[r²SCAN] Pt2Si/Si(111) Schottky contact, with Cl segregated at the interface: interface energy = 0.38 J/m2